Q: What does DFT-PBEsol give for rhombohedral CaSrSeTe (#160)?
A: The lowest q = 0 optical phonon frequency ν_opt (minus sign if imaginary) is 98.77 cm^-1, the average ε_∞ is 6.189, the orientationally averaged refractive index in the long-wavelength limit is 2.488 and the birefringence (n_e − n_o) is -0.009.

Task: estimate the PET-MAD-S 1.6 (machine-learned potential) result for CsInZrF6 (C2).
Answer: lowest q = 0 optical phonon frequency ν_opt (minus sign if imaginary) -42.64 cm^-1

Q: What does DFT-r2SCAN give for orthorhombic Mg5Y (#65)?
A: The lowest q = 0 optical phonon frequency ν_opt (minus sign if imaginary) is 140.7 cm^-1.

Q: What does DFT-r2SCAN give for Ti4N (Cmmm)?
A: The lowest q = 0 optical phonon frequency ν_opt (minus sign if imaginary) is 72.85 cm^-1.

Task: estimate the DFT-r2SCAN result for orthorhombic Al4GeHfO10 (#38).
Answer: lowest q = 0 optical phonon frequency ν_opt (minus sign if imaginary) 107.3 cm^-1

Q: What does SevenNet-0 (machine-learned potential) give for tetragonal Ta2CrFe (#123)?
A: The lowest q = 0 optical phonon frequency ν_opt (minus sign if imaginary) is 83.99 cm^-1.

Q: What does DFT-PBEsol give for triclinic Ge4RuP4 (#1) (+1.5% (001) biaxial strain)?
A: The lowest q = 0 optical phonon frequency ν_opt (minus sign if imaginary) is 127.4 cm^-1.

Task: estimate the DFT-PBEsol result for SrFI (P4/nmm).
Answer: lowest q = 0 optical phonon frequency ν_opt (minus sign if imaginary) 57.45 cm^-1, average ε_∞ 3.654, average lattice thermal conductivity at 300 K 2.170 W/(m K), lattice thermal conductivity perpendicular to the c axis at 300 K 2.961 W/(m K), κ_ph ∥ c at 300 K 0.588 W/(m K) and mean κ_lat of the monoisotopic crystal at T = 300 K 2.171 W/(m K)

Q: What does EAM (force field) give for tetragonal Ni2Cu2Al (#139) (+1% (001) biaxial strain)?
A: The lowest q = 0 optical phonon frequency ν_opt (minus sign if imaginary) is 131.5 cm^-1.

Q: What does MACE-MPA-0 (machine-learned potential) give for wurtzite ZnTe (P63mc)?
A: The lowest q = 0 optical phonon frequency ν_opt (minus sign if imaginary) is 42.14 cm^-1.

Q: What does PET-OMat-S (machine-learned potential) give for trigonal TaTiMo4 (#164)?
A: The lowest q = 0 optical phonon frequency ν_opt (minus sign if imaginary) is 146.5 cm^-1.

Task: estimate the DFT-r2SCAN result for Cr2Mn3Al (P4/mmm) (at 20 GPa).
Answer: lowest q = 0 optical phonon frequency ν_opt (minus sign if imaginary) 162.0 cm^-1

Q: What does DFT-PBEsol give for orthorhombic YNi3Zn2 (#65)?
A: The lowest q = 0 optical phonon frequency ν_opt (minus sign if imaginary) is 94.54 cm^-1, the λ is 0.303 and the mean free path of electrons at 300 K is 7.067 nm.

Task: estimate the DFT-r2SCAN result for orthorhombic WMoRhAg (#47).
Answer: lowest q = 0 optical phonon frequency ν_opt (minus sign if imaginary) 76.11 cm^-1

Task: estimate the rVV10 result for V3S2 (I4/mmm).
Answer: lowest q = 0 optical phonon frequency ν_opt (minus sign if imaginary) 80.70 cm^-1

Q: What does DFT (LDA) give for In2Te (C2/m) (remark: doubtful)?
A: The lowest q = 0 optical phonon frequency ν_opt (minus sign if imaginary) is 23.38 cm^-1.

Task: estimate the PET-MAD-S 1.6 (machine-learned potential) result for tetragonal TiRh2Zn (#123).
Answer: lowest q = 0 optical phonon frequency ν_opt (minus sign if imaginary) 126.3 cm^-1

Q: What does DFT-PBEsol give for Nb2ZnC (P63/mmc) (+2% biaxial strain in the (10-10) plane)?
A: The lowest q = 0 optical phonon frequency ν_opt (minus sign if imaginary) is 63.82 cm^-1.

Q: What does DFT-r2SCAN give for tetragonal Au2ZnSnTe4 (#82) (fixed Au2ZnGeTe4 cell)?
A: The lowest q = 0 optical phonon frequency ν_opt (minus sign if imaginary) is 11.36 cm^-1.

Task: estimate the DFT-r2SCAN result for Mg2YSi2 (P4/mmm).
Answer: lowest q = 0 optical phonon frequency ν_opt (minus sign if imaginary) 146.6 cm^-1

Q: What does DFT-r2SCAN give for Zn3HgS3Te (Pmm2)?
A: The lowest q = 0 optical phonon frequency ν_opt (minus sign if imaginary) is 18.78 cm^-1.

Task: estimate the DFT-r2SCAN result for monoclinic Mg6Ga3Si2Ge (#5) (-2.4% (001) biaxial strain, out-of-plane dimension fixed).
Answer: lowest q = 0 optical phonon frequency ν_opt (minus sign if imaginary) 86.81 cm^-1

Q: What does DFT-r2SCAN give for orthorhombic GaBiSe4 (#65)?
A: The lowest q = 0 optical phonon frequency ν_opt (minus sign if imaginary) is -69.47 cm^-1.

Q: What does DFT-PBEsol give for orthorhombic Ca2Pt2Sn (#71)?
A: The lowest q = 0 optical phonon frequency ν_opt (minus sign if imaginary) is 71.62 cm^-1, the λ is 0.398 and the mean free path of electrons at 300 K is 7.615 nm.

Q: What does SG4 give for zinc-blende GaAs (F-43m) (+1.2% uniaxial strain along [111])?
A: The lowest q = 0 optical phonon frequency ν_opt (minus sign if imaginary) is 259.5 cm^-1.

Task: estimate the DFT-HSE06 result for trigonal LiRuF6 (#149).
Answer: lowest q = 0 optical phonon frequency ν_opt (minus sign if imaginary) 119.6 cm^-1

Task: estimate the PET-OMat-S (machine-learned potential) result for TaTiWMo (P4mm).
Answer: lowest q = 0 optical phonon frequency ν_opt (minus sign if imaginary) 107.0 cm^-1

Task: estimate the HSE06+D3(BJ) result for monoclinic As4S5 (#11).
Answer: lowest q = 0 optical phonon frequency ν_opt (minus sign if imaginary) 34.90 cm^-1

Q: What does DFT-r2SCAN give for monoclinic BaCu2SiSe2Te2 (#5)?
A: The lowest q = 0 optical phonon frequency ν_opt (minus sign if imaginary) is 36.55 cm^-1.

Q: What does BEEF-vdW give for KScS2 (P-3m1)?
A: The lowest q = 0 optical phonon frequency ν_opt (minus sign if imaginary) is 91.68 cm^-1.

Q: What does DFT-HSE06 give for tetragonal HfFeNiSi2 (#119)?
A: The lowest q = 0 optical phonon frequency ν_opt (minus sign if imaginary) is 135.0 cm^-1.

Q: What does DFT-PBEsol give for GaAl4PSb4 (R3m) (+3% biaxial strain in the (0001) plane, other dimensions held)?
A: The lowest q = 0 optical phonon frequency ν_opt (minus sign if imaginary) is 37.16 cm^-1.